Computed values

According to PBEsol with a finer k-mesh on r2SCAN+rVV10 geometries, a shorted parallel-plate capacitor made of (0001)-oriented WZ AlN and (001)-oriented, nickel-terminated NiSi2 electrodes (8 cation planes thick, fluorite-type NiSi2 strained to fit the film, abrupt single-domain model, polarized from bottom to top, with one N vacancy in the outermost layer at the bottom interface, one per 75 Å², neutral cell) (remark: not checked against measurements; an electrode reconstructed) has an uncorrected energy cost of creating a vacancy, taking N2 at 0 K as the reference state of 2.75 eV. According to LC-ωPBE-D3(BJ)/SMD//B3LYP-D4, the Zr-O bond-breaking reaction in wet etching of Zr silicate by aqueous H3PO4 (cluster model ZrF3-OSi(OH)3) (3 addl. explicit H2O, 1 M etchant, alt. path (not lowest found), ligand association at the metal first) (remark: this method missed its lab check; the metal has fewer neighbors than in many solids, so may react far more easily than its film; the metal may hold too few waters; ωB97M-V's barriers on metals are below measured ones; forms with a further bridge, which can be much lower, were left out) has a Gibbs free energy of activation ΔG‡ at 25 °C for the greatest climb from the reactants or any previously reached minimum of 35.2 kJ/mol. At the harmonic transition-state theory on RPBE//rev-vdW-DF2 level, the reaction CoCp(CO)2* → Co(CO)2* + (Cp)* on Si-terminated CoSi2(111) precovered with 8.1 Cl per nm² (1.49 nm² cell) (remark: the surface itself rearranges; a lower path may have been missed; only an estimate, as no saddle converged; may be too fast, as any rise to the separated fragments isn't counted; DFT didn't follow the whole path; the reactant is unbound in this method, so this means little) shows a log10 k_fwd (s⁻¹) at 200 °C of -12.0, a log10 k_fwd (s⁻¹) at 300 °C of -7.5 and a log10 k_fwd (s⁻¹) at 400 °C of -4.4. At the r2SCAN with a full core hole level, an O atom (neighbours Ga at 1.80 Å (which has 4 O), Ga at 1.89 Å (4 O), Zn at 2.14 Å (5 O)) in amorphous In-Ga-Zn-O (In:Ga:Zn = 2:3:1) (quenched, defect-free, sample ID 7, 1 eV broadening applied, energy calibrant: measured ZnO peak) (remark: not checked against measurements; a learned potential made the glass) shows a peak absorption cross section at the oxygen K edge (1st peak out of 3) of 1.28 Mb, a σ_peak (O K-edge, 2nd of 3 peaks) of 0.99 Mb and an absolute height of the 3rd of 3 oxygen K-edge absorption peaks of 0.40 Mb. At the r2SCAN on r2SCAN+rVV10 geometries level, a C atom (bonded to 2 H, O and C; one of 4 alike) of intact adsorbed Hf(OEt)4 on bare Ru(0001) surface (coverage = 0.63/nm2) shows a Bader atomic charge q(C) in the electronic ground state of 0.47 e, a final-state partial charge on C from Bader analysis, including the charge of the core hole of -0.56 e, an adsorbate's uptake of Bader electrons in response to core ionisation (overstates the charge transfer) of 0.48 and a range of initial-state C 1s core-level shifts among like atoms (max − min) of 0.43 eV. According to DD-r2SCAN, a substitutional Li impurity at the Zn site next to a substitutional N impurity at the Se site (Li(Zn)–N(Se)) in zinc selenide (ZnSe) (charge-state-specific ground-state geometry) (remark: not checked against measurements) has a lowest principal value of the defect elastic dipole, q = -1, Fermi energy at the valence-band maximum (expansion positive) of -9.3 eV, an intermediate principal double-force moment of the defect (elastic dipole, positive = expansive), charge -1, Fermi level at the top of the valence band of -9.3 eV and a largest principal elastic dipole component, q = -1, Fermi level referenced to and set at the VBM (positive sign for lattice dilation) of -7.5 eV. According to RPBE on rescaled r2SCAN geometries, the bound O–vacancy pair, with the vacancy on the Nb site, in hexagonal niobium nitride (NbN) (P-6m2, no. 187) (oxygen with 2 Nb and 4 N in its coordination shell) (remark: not checked against measurements) has an E_b of interstitial O to the vacancy (no ZPE, E_b > 0 for attraction) of 0.93 eV and an O–vacancy binding energy (relative to interstitial O, positive for attraction, with r2SCAN ZPE correction) of 0.96 eV. According to r²SCAN, Au-for-W substitution in amorphous Ni55W45 (sample mean, one value per site) (remark: this method missed its lab check; a learned potential made the glass; only 1 site gave a value; sites were chosen for an easy hop of the host's atom) has a vacancy-assisted diffusion activation energy measured from the W self-diffusion value (difference of migration barriers, less the binding to the vacancy) of -0.97 eV. According to r²SCAN, a substitutional N impurity next to O in an interstitial position (N(Ge)–O(i)) in germanium (Ge) (in the -1 charge state, C1 point group, lattice fixed at experiment) has an average O–Ge bond length (2 bonds of the defect O, 64-site supercell, single k-point) of 1.778 Å, an average N–Ge bond length (3 bonds of the defect N, 64-site supercell, single k-point) of 1.920 Å and a total spin moment m_spin of 0 Bohr magnetons. According to HSE06, a substitutional Si impurity at the Al site next to a vacant N site (Si(Al)–Va(N)) in aluminum nitride (AlN) (charge -3, spin 1/2, about Cs symmetry, nucleus: Al with 4 N at 1.83 to 2.03 Å, 2.77 Å from the atom with the most spin) (remark: the sign means little, as η is near 1) has a ²⁷Al quadrupolar coupling constant of 9.29 MHz and a η of 0.98. At the HSE06 level, Cd on Ga's site in beta-Ga2O3 (C2/m) (charge +1, spin 1, on the Ga site with 6 O at a mean 2.00 Å, about Cs symmetry, nucleus: Cd with 6 O at 2.06 to 2.20 Å, part of the defect, 2.17 Å from the atom with the most spin) (remark: the isotropic part lacks core polarization) shows an A_iso(¹¹¹Cd) of 513 MHz and an axial hyperfine parameter b of ¹¹¹Cd (defined by A∥ = a + 2b) of 9.43 MHz. At the optB88-vdW//rev-vdW-DF2 level, the dissociation of adsorbed NH3 into adsorbed NH2 and H on CH2CHCH2-precovered Rh(211) (2.8 CH2CHCH2 per nm²) (supercell area of 1.07 nm²) (remark: the same calculation in rev-vdW-DF2 missed its lab check on clean surfaces' barriers) shows a forward barrier E_a,fwd, referenced to the adsorbed reactant of 1.32 eV, an activation barrier for the back reaction starting from separately adsorbed products of 1.34 eV, an energy of the activated complex relative to the reactant in the gas phase of 0.42 eV and a transition-state energy relative to that on the clean surface, both referenced to the gas phase of 0.72 eV. At the ωB97X-D3(BJ) level, the transition state of the gas-phase protolysis Si(CH3)2(N(CH3)2)(OH) + H2O → Si(CH3)(N(CH3)2)(OH)2 + CH4 (on the singlet potential energy surface) shows a magnitude of ν_imag of 1287 cm⁻¹, a length of the additional Si-H bond between the two reactants of 1.86 Å, a Mayer bond order of the additional Si–H bond between the two reactants of 0.14 and an overall charge on the first reactant's atoms by Hirshfeld (stockholder) partitioning of 0.00 e. According to PBEsol (partly with r2SCAN force constants) + T-matrix, a substitutional Al impurity at the Ga site (Al(Ga)) in gallium arsenide (GaAs) (neutral charge state) (remark: not checked against measurements) has a lowest phonon resonance frequency (sharp or broad resonance) in the scattering phase shifts of 3.2 THz. According to rev-vdW-DF2, a 6-atom Ta cluster on bare rutile TiO2(110) (lowest form found, unreacted with the surface) (remark: the same calculation in r2SCAN+rVV10 missed its lab check; rests on an intact structure that is metastable against reacting with the surface; a cluster reacted with the surface in this method; depends on the slab's thickness) has a formation energy per metal atom (reference: bulk metal) of 1.48 eV, an E_bind per atom, free-atom reference (positive = stable) of 6.77 eV, a fragmentation energy into adsorbed clusters of 4 and 2 atoms of 0.65 eV and a fragmentation energy into adsorbed clusters of 3 and 3 atoms of 2.74 eV. At the DD-PBE0 on HSE06 geometries level, a substitutional Sb impurity at the Hf site (Sb(Hf)) in zircon-type hafnium silicate (charge 0, spin 1/2, about D2d symmetry, nucleus: Hf with 8 O at 2.11 to 2.27 Å, 3.63 Å from the atom with the most spin, mean of 4 alike) (remark: this charge is never the stable one) shows a ∫(ρ↑ − ρ↓) dV over the atom's Voronoi cell of -0.001 electrons.